1. amorphous Ga-Zn oxide (Ga:Zn = 5:1), Ga atom (bonded to 4 O; 3.85 Å from the defect) at interstitial H (charge -1; as H on metal; nearest metals Ga at 1.6 Å, Ga at 2.3 Å, Ga at 2.8 Å, Ga at 2.9 Å and Zn at 3.0 Å): LAK on r2SCAN geometries (remark: such values missed their lab check; a learned potential made the glass; usually not the lowest form at this charge) ⁷¹Ga QCC (C_Q) 25.6 MHz
2. amorphous In-Ga oxide (In:Ga = 1:1), Ga atom (bonded to 4 O; to 5 O without the defect; 3.95 Å from the defect) at interstitial H (charge -1; as a hydroxyl; nearest metals Ga at 2.3 Å, Ga at 2.6 Å, In at 2.6 Å, Ga at 2.7 Å and In at 2.7 Å): r²SCAN (remark: such values missed their lab check; a learned potential made the glass; metals trap two of the electrons, and in HSE06 such forms are almost never as stable as charge +1; includes a lasting rearrangement of the glass) ⁷¹Ga QCC (C_Q) -20.3 MHz, quadrupolar asymmetry parameter η_Q 0.75
3. a-In–Ga–Zn–O with cation ratio In:Ga:Zn = 2:1:1, Ga atom (bonded to 4 O; 3.70 Å from the defect) at interstitial H (charge -1; as H on metal; nearest metals In at 1.8 Å, In at 2.7 Å, Zn at 2.8 Å, Zn at 2.9 Å and Zn at 3.5 Å): r²SCAN (remark: such values missed their lab check; a learned potential made the glass; usually not the lowest form at this charge; the sign means little, as η is near 1) ⁷¹Ga QCC (C_Q) -10.3 MHz, quadrupolar asymmetry parameter η_Q 0.90
4. amorphous oxide of In and Ga in the atomic ratio 1:2, Ga atom (bonded to 6 O at 1.91 to 2.17 Å), pristine structure from quench run 4: r2SCAN with semicore states (remark: such values missed their lab check; a learned potential made the glass) ⁷¹Ga QCC (C_Q) -6.6 MHz
5. a-Ga2O3, Ga atom (bonded to 5 O at 1.90 to 2.00 Å), pristine structure from quench run 6: LAK on r2SCAN geometries (remark: such values missed their lab check; a learned potential made the glass) ⁷¹Ga QCC (C_Q) 22.3 MHz
6. a-In–Ga–Zn–O with cation ratio In:Ga:Zn = 3:2:1, Ga atom (bonded to 5 O; to 4 O without the defect; 3.76 Å from the defect) at interstitial H (charge -1; as H on metal; nearest metals Zn at 1.7 Å, In at 1.8 Å, In at 2.6 Å, In at 3.3 Å and Ga at 3.7 Å): LAK on r2SCAN geometries (remark: such values missed their lab check; a learned potential made the glass; usually not the lowest form at this charge; the sign means little, as η is near 1) ⁷¹Ga QCC (C_Q) -17.8 MHz
7. amorphous oxide of In and Ga in the atomic ratio 1:5, Ga atom (bonded to 5 O at 1.89 to 1.98 Å), pristine structure from quench run 4: r2SCAN with semicore states (remark: such values missed their lab check; a learned potential made the glass) ⁷¹Ga QCC (C_Q) 28.4 MHz
8. amorphous In-Ga-Zn oxide (In:Ga:Zn = 1:4:1), Ga atom (bonded to 5 O; to 4 O without the defect; 3.02 Å from the defect) at interstitial H (charge -1; as a hydroxyl; nearest metals Ga at 2.4 Å, In at 2.4 Å, Ga at 2.5 Å, Zn at 2.6 Å and Ga at 2.7 Å): LAK on r2SCAN geometries (remark: such values missed their lab check; a learned potential made the glass; metals trap two of the electrons, and in HSE06 such forms are almost never as stable as charge +1) ⁷¹Ga QCC (C_Q) 14.2 MHz
9. a-In–Ga–Zn–O with cation ratio In:Ga:Zn = 2:3:1, Ga atom (bonded to 4 O at 1.80 to 1.86 Å) (the lower in coupling of 2 such), pristine structure from quench run 7: r2SCAN with semicore states (remark: such values missed their lab check; a learned potential made the glass) ⁷¹Ga QCC (C_Q) -9.9 MHz
10. amorphous oxide of Ga and Zn in the atomic ratio 2:1, Ga atom (bonded to 5 O; to 4 O without the defect; 3.39 Å from the defect) at an O vacancy (charge +2; the missing O was bonded to 2 Ga and 1 Zn; nearest metals Ga at 2.3 Å, Ga at 2.5 Å, Ga at 2.6 Å, Zn at 3.1 Å and Ga at 3.4 Å): LAK on r2SCAN geometries (remark: such values missed their lab check; a learned potential made the glass) ⁷¹Ga QCC (C_Q) -20.8 MHz
11. amorphous In-Ga-Zn oxide (In:Ga:Zn = 1:2:1), Ga atom (bonded to 4 O; 3.77 Å from the defect) at an O vacancy holding one H (charge -1; as H on metal; the missing O was bonded to 2 In and 1 Ga; nearest metals Zn at 1.6 Å, Ga at 1.7 Å, In at 2.3 Å, In at 2.5 Å and In at 3.7 Å): HSE06 on r2SCAN geometries (remark: such values missed their lab check; a learned potential made the glass; metals trap two of the electrons, and in HSE06 such forms are almost never as stable as charge +1) ⁷¹Ga QCC (C_Q) -15.0 MHz
12. amorphous oxide of Ga and Zn in the atomic ratio 1:1, Ga atom (bonded to 4 O; 2.74 Å from the defect) at interstitial H (charge +1; as a hydroxyl; nearest metals Ga at 2.4 Å, Zn at 2.6 Å, Ga at 2.7 Å, Zn at 2.9 Å and Ga at 3.1 Å): HSE06 on r2SCAN geometries (remark: such values missed their lab check; a learned potential made the glass) ⁷¹Ga QCC (C_Q) 16.2 MHz